Calculated properties

Formula & Space group & Theory & Mean density of states in a window of roughly ±0.4 eV centred on E$_F$ [states/eV per atom] \\
\hline
tetragonal ThOsSi$_3$ & I4mm & HSE06 & 0.271 \\